Calculated properties

formula	space group	functional	remark	calculated band-gap energy [eV]
Mn2FeB2	Cmmm	r²SCAN	-	0.00
CsGa3	I-4m2	HSE	-	0.47
Tl5NpSe4	C2/m	r2SCAN+rVV10	-	0.00
Hg3BeTe4	I-42m	HSE	-	0.86
MnPt3Te8	R-3m	HSE	-	0.00
C8HCsN4O2	P-1	HSE	-	2.42
TlTmSe2	R-3m	HSE	4f levels left out	1.57
NdIrGe	Pnma	r²SCAN	4f levels left out	0.00
RbMo6Se7	R-3	HSE	-	0.00
Ag2Sn3Br8	C2/m	r2SCAN+rVV10	-	2.23
lead chloride hydroxide (Pb(OH)Cl)	C2/m	HSE	-	3.78
Rb4Y3ScS8	R-3m	HSE	-	3.07
Cs2AcPu2O7	P1	r²SCAN	-	0.75
Hf2N2S	P-3m1	GW (G₀W₀@r2SCAN)	-	1.90
Y3In3ZrSe8	R-3m	HSE	-	0.51
Ni6InP	R-3m	HSE	-	0.00